Simulation summary

| Crystal | Case | Functional | Remark | Result |
|---|---|---|---|---|
| a-In–Ga–Zn–O with cation ratio In:Ga:Zn = 1:4:1 | O atom (bonded to 1 In and 2 Ga; 3.38 Å from the defect) at an O vacancy (charge 0; the missing O was bonded to 2 Ga and 1 Zn; nearest metals Ga at 1.5 Å, Ga at 1.6 Å, Zn at 2.7 Å, Ga at 3.0 Å and Ga at 3.5 Å) | LAK on r²SCAN geometries | such values missed their lab check; a learned potential made the glass | C_Q(¹⁷O) 5.20 MHz |
| amorphous In-Zn oxide (In:Zn = 1:1) | O atom (bonded to 2 In and 2 Zn; 2.82 Å from the defect) at an O vacancy (charge 0; the missing O was bonded to 1 In and 3 Zn; nearest metals In at 1.5 Å, Zn at 1.9 Å, Zn at 2.2 Å, Zn at 2.9 Å and Zn at 3.3 Å) | r2SCAN | such values missed their lab check; a learned potential made the glass | C_Q(¹⁷O) -1.27 MHz; asymmetry parameter η of the electric field gradient tensor 0.89 |
| amorphous In-Zn-O with In:Zn = 2:1 | O atom (bonded to 1 In and 2 Zn; 1.96 Å from the defect) at interstitial H (charge -1; as a hydroxyl; nearest metals Zn at 2.5 Å, In at 2.5 Å, Zn at 2.5 Å, In at 2.9 Å and Zn at 3.1 Å) | r2SCAN | such values missed their lab check; a learned potential made the glass; it may ionize in a larger cell; metals trap two of the electrons, and in HSE06 such forms are almost never as stable as charge +1 | C_Q(¹⁷O) 4.27 MHz; asymmetry parameter η of the electric field gradient tensor 0.67 |
| amorphous Ga-Zn-O with Ga:Zn = 1:1 | O atom (bonded to 3 Ga; 3.90 Å from the defect) at interstitial H (charge -1; as a hydroxyl; nearest metals Zn at 2.4 Å, Ga at 2.4 Å, Zn at 2.4 Å, Zn at 2.6 Å and Ga at 3.2 Å) | HSE06 on r²SCAN geometries | such values missed their lab check; a learned potential made the glass; metals trap two of the electrons; includes a lasting rearrangement of the glass | C_Q(¹⁷O) 5.49 MHz |
| amorphous In-Ga-O with In:Ga = 1:1 | O atom (bonded to 2 In and 1 Ga at 1.85 to 2.13 Å) (the higher in coupling of 2 such), defect-free, quenched sample 8 | r2SCAN | such values missed their lab check; a learned potential made the glass | C_Q(¹⁷O) 5.12 MHz; asymmetry parameter η of the electric field gradient tensor 0.05 |
| amorphous Ga-Zn-O with Ga:Zn = 5:1 | O atom (bonded to 3 Ga and 1 Zn; to 2 Ga and 1 Zn without the defect; 2.51 Å from the defect) at an O vacancy (charge +2; the missing O was bonded to 3 Ga; nearest metals Ga at 1.9 Å, Ga at 2.8 Å, Ga at 2.9 Å, Ga at 3.1 Å and Ga at 3.6 Å) | HSE06 on r²SCAN geometries | such values missed their lab check; a learned potential made the glass; includes a lasting rearrangement of the glass | C_Q(¹⁷O) 3.12 MHz |
| amorphous Ga-Zn-O with Ga:Zn = 1:5 | O atom (bonded to 4 Zn; 2.39 Å from the defect) at an O vacancy holding two H (charge 0; as two H on metals; the missing O was bonded to 1 Ga and 3 Zn; nearest metals Ga at 1.6 Å, Zn at 2.1 Å, Zn at 2.2 Å, Zn at 3.0 Å and Zn at 3.5 Å) | LAK on r²SCAN geometries | such values missed their lab check; a learned potential made the glass; includes a lasting rearrangement of the glass | C_Q(¹⁷O) -1.10 MHz |
| amorphous In-Ga-Zn oxide (In:Ga:Zn = 3:2:1) | O atom (bonded to 3 In and 1 Ga; 3.00 Å from the defect) at an O vacancy holding one H (charge +1; as H on metal; the missing O was bonded to 1 In, 2 Ga and 1 Zn; nearest metals Ga at 1.9 Å, In at 2.4 Å, Zn at 2.5 Å, Ga at 2.6 Å and Ga at 3.5 Å) | r2SCAN | such values missed their lab check; a learned potential made the glass | C_Q(¹⁷O) 2.64 MHz; asymmetry parameter η of the electric field gradient tensor 0.70 |